DFT results

crystal  space group  system  theory  result
AlIn4Cd3  I4/mmm  -  r2SCAN+rVV10  density 7.46 g/cm³; signed distance to the hull of all other phases (positive above) 90 meV atom⁻¹; atomisation energy per atom 2.19 eV per atom; total density of states (TDOS) at E_F 0.38 per eV per atom
Li5MgNbP4  P-42m  -  HSE06  volume 18 Å^3/atom
half-Heusler NiTiGe  F-43m  -  r2SCAN+rVV10  magnetic moment 0.0 μ_B/atom
CuCo4Nb3Ti2Ge5  Pnma  -  r²SCAN  largest atom-resolved magnetic moment 0.78 Bohr magnetons; J_s 0.00 T; abs(P(E_F)) 0.00 %
Al2Ge2O7  P-1  -  DD-r2SCANH with spin-orbit coupling  bandgap difference (lowest direct − fundamental, DD-r2SCANH) 0.02 eV
TaHf5C6  C2/m  -  isotropic Eliashberg theory in r2SCAN  T_c (iso. Eliashberg, r2SCAN) 0.0 K
chalcopyrite MgSiAs2  I-42d  temperature: 300  r²SCAN  r2SCAN BTE lattice thermal conductivity along c at 300 K 21.43 W/(m·K)
Sn2CdHgP4  I-4  -  r2SCAN+rVV10  modulus of rigidity 32 GPa; Young modulus 82 GPa
full-Heusler SnPd2Sc  -  -  GGA-PBEsol  density 9.14 g/cm³; signed distance to the hull of all other phases (positive above) -48 meV atom⁻¹; total density of states (TDOS) at E_F 0.45 per eV per atom
La2O2Te  I4/mmm  (103) surface  r²SCAN  ionisation energy 3.6 eV
bixbyite In2O3  Ia-3  -  MPB, on r2SCAN with the gap of HSE06  min. wavelength for anomalous dispersion (negative β_2) in a waveguide 763 nm
CdAg2GeS4  Pmn21  temperature: 900, bands: hse06, carriers: holes, doping: 19  perturbation theory (r2SCAN)  high-frequency dielectric constant used as input to AMSET 6.3
IrMgB  P6222  -  r²SCAN  ΔH_f -0.5 eV per atom
Sr3PbHf4Ge4O20  C2  temperature: 300  Boltzmann equation in the hybrid HSE06  mode-averaged phonon linewidth normalized by frequency at 300 K with the HSE06 hybrid functional 3.6 %; coherence fraction κ_C/κ_L at 300 K (HSE06, BTE) 40.62 %
stannite SnCdCu2S4  -  -  r2SCAN+rVV10  modulus of rigidity 25 GPa; Young modulus 67 GPa
ReTi3O8  P2/m  gap: HSE06, wavelength: 248, period: 100, width: 30, height: 150  r2SCAN with the gap of HSE06, with independent particles  n (film, λ = 248 nm) 3.08; extinction coefficient k of the film at 248 nm 1.45